Formula  Method  Remark  Reaction energy (each species adsorbed separately) [eV]
PtSi(011) surface reaction cyclo[CH(SiH$_3$)CHCHCHCH]* → cyclo[CH(SiH$_2$)CHCHCHCH]* + H* (silicon termination, unit cell with b < a < c)  r2SCAN+rVV10//rev-vdW-DF2  not checked against measurements  -1.06